Calculations on NbW2Mo5 in I4/mmm with DFT-PBEsol (remark: without LO-TO splitting) yield an ω_max(Γ) of 284 1/cm.
Calculations on Cd2Al2O5 in R3m with DFT-PBEsol yield an elastic stiffness c33 of 327.0 GPa, an elastic stiffness c44 of 24.67 GPa, a Poisson's ratio νH in the Hill approximation of 0.396, a polycrystalline longitudinal sound velocity of 5.932 km s⁻¹, a shear sound speed (polycrystalline) of 2.466 km s⁻¹ and a Debye temperature (elastic) of 366.2 K.
Calculations on InAlN2 in R3m (+3% biaxial strain in the (10-10) plane) with SevenNet-0 (machine-learned potential) yield a volume of 14 Å3/atom.
With DFT-r2SCAN, we obtain for Sr2RuHgO6 in C2/m a volume of 14 Å3/atom.
With DFT-PBEsol, we obtain for ordered Sn0.3Si0.7 in I-4m2 (under biaxial strain of -1% in the (001) plane) (remark: without LO-TO splitting) an ω_max(Γ) of 468 1/cm.
Calculations on ScGa2 in Cmcm with BEEF-vdW yield an electronic density of states near the Fermi level (within about 0.2 eV) of 0.574 states/eV per atom.
Calculations on In2B2P3As in P-4m2 with DFT-HSE06 yield a formation energy of 0.0 eV atom⁻¹.
Calculations on LiYPdPb in F-43m (on the lattice of LiYPdSn) with PBE0 yield a calculated band gap of 1.1 eV.
With DFT-r2SCAN, we obtain for BaBi2B2O7 in R32 a volume of 15 Å3/atom.
Calculations on AgInS2 in P-4m2 with DFT (LDA) yield a calculated band gap of 0.0 eV. Experimentally, AgInS2 (chalcopyrite, I-42d) has a band gap of 1.91 eV (300 K, direct, unpolarised light, photoconductivity).
Calculations on MoRh2Al in P4/mmm with DFT-PBEsol yield a lowest ω_opt(Γ) (< 0 if imaginary) of 144.5 1/cm, a 300 K lattice-scattering resistivity in the basal plane of 9.968 μΩ cm, a ρc (phonon-limited, 300 K) of 7.222 μΩ cm, an electron-phonon coupling constant λ of 0.229 and an electronic MFP λe (T = 300 K) of 20.42 nm.
Calculations on Hf2WSi6 in C222 with DFT-PBEsol yield a formation energy of -0.5 eV atom⁻¹.